Formula & System & Theory & Remark & E$_t$ − E$_v$ (+1/0), 4H-SiC [eV] \\
\hline
C on Si's site near the interface of SiO2 on the polar faces of 4H-SiC & 3.2 Å into the 4H-SiC from interface 1, the Si face, (0001), of 4H-SiC against SiO2 & TASK & one site in one model; one charge is only metastable; the same calculation in HSE06 missed its lab check & -0.44 \\